Simulation summary

formula	system	functional	shortest distance from the molecule's H to the surface's W [Å]	greatest lengthening of any hydrogen–hydrogen bond in the molecule upon adsorption [%]	q_Bader of the adsorbed molecule [e]
bare W(110)	H2 adsorbed on a full inhibitor layer of pyrrole (bound by pyrrole → C4H4N* + ½ H2; 4.7 per nm²), 1.48 nm² cell	r2SCAN+rVV10	1.84	18	-0.13